Computed values

Q: What does HSE give for a (11$\bar{2}$0) slab of YSc$_2$S$_3$ in P$\bar{3}$m1 (slab thickness = 3.7 Å)?
A: The work function Φ is 2.80 eV.

Q: What does rev-vdW-DF2 give for a two-dimensional structure of TaWS$_3$Se in Pm (1L nanosheet) (remark: doubtful)?
A: The work function Φ is 5.69 eV.

Q: What does HSE give for the (001) surface of FeAs4 in C2/m (9.3 Å film)?
A: The work function Φ is 4.94 eV.

Q: What does BEEF-vdW give for a (110) slab of Y$_5$PtTe$_4$ in I4/mmm (slab thickness = 11.9 Å)?
A: The work function Φ is 3.38 eV.

Task: estimate the v2-sregTM result for a (110) slab of HfRhPdSn in F$\bar{4}$3m (slab thickness = 4.6 Å).
Answer: work function Φ 4.16 eV

Task: estimate the r²SCAN result for a (010) slab of Nb$_3$Mo$_2$Ru (~14 Å thick ({110} of the parent cubic lattice), outermost Ru replaced by Ag).
Answer: work function Φ 4.46 eV

Q: What does r²SCAN give for a (010) slab of NbNiGe in Pnma (slab thickness = 7.5 Å)?
A: The work function Φ is 4.58 eV.

Task: estimate the r²SCAN result for a (010) slab of TiCoAs in Pnma (slab thickness = 7.3 Å).
Answer: work function Φ 4.35 eV

Q: What does vdW-DF-C09 give for the (11-20) surface of SrMgPd2 in R-3m (6.8 Å film)?
A: The work function Φ is 3.14 eV.

Q: What does HSEsol+SOC give for a (001) slab of CaLa$_2$Zn in Immm (slab thickness = 6.1 Å)?
A: The work function Φ is 2.71 eV.

Task: estimate the r²SCAN result for a (110) slab of Sc$_2$ZnAl in P4/mmm (slab thickness = 4.7 Å).
Answer: work function Φ 3.62 eV

Q: What does MS-B86bl give for a (11$\bar{2}$0) slab of VTi$_3$C$_3$N in R3m (slab thickness = 4.5 Å)?
A: The work function Φ is 3.74 eV.

Task: estimate the WC result for a (101) slab of AuCuIn$_4$ in P4/mmm (slab thickness = 11.1 Å).
Answer: work function Φ 3.96 eV

Q: What does rMS-RPBEl give for a (11$\bar{2}$0) slab of molybdenum monoarsenide (MoAs) in P$\bar{6}$m2 (slab thickness = 5.0 Å)?
A: The work function Φ is 4.45 eV.

Task: estimate the LDA result for a (101) film of Sc2Sb (about 7 Å thick).
Answer: work function Φ 2.90 eV

Q: What does BEEF-vdW give for a (001) slab of YWN$_2$ in Pnma (slab thickness = 5.2 Å)?
A: The work function Φ is 4.54 eV.

Task: estimate the rev-vdW-DF2 result for the (10-10) surface of Mg3Y3AuCu2 in P-62m (12.8 Å film).
Answer: work function Φ 3.23 eV

Task: estimate the HISS result for a (001) slab of AgInBi in Immm (slab thickness = 17.6 Å).
Answer: work function Φ 4.39 eV

Task: estimate the HSE result for a (10$\bar{1}$0) slab of Fe$_2$Ge (thickness ≈ 11 Å) (remark: doubtful).
Answer: work function Φ 4.46 eV

Q: What does r2SCAN+D3(BJ)-ATM give for a (110) slab of Ba$_2$IrPdIn$_4$ in Amm2 (slab thickness = 9.8 Å)?
A: The work function Φ is 3.23 eV.

Q: What does r²SCAN give for the (0001) surface of RuPt2Al4 in R-3m (13.7 Å film)?
A: The work function Φ is 4.76 eV.

Q: What does LDA give for a (0001) slab of Co$_3$Ga$_4$ in R$\bar{3}$m (slab thickness = 12.8 Å)?
A: The work function Φ is 4.92 eV.

Q: What does r²SCAN give for a (100) slab of SrFeCoSi$_2$ in I$\bar{4}$m2 (slab thickness = 5.9 Å) (remark: doubtful)?
A: The work function Φ is 3.50 eV.

Q: What does GGA-PBEsol give for a (001) slab of TaNi in P4/nmm (slab thickness = 11.5 Å)?
A: The work function Φ is 4.59 eV.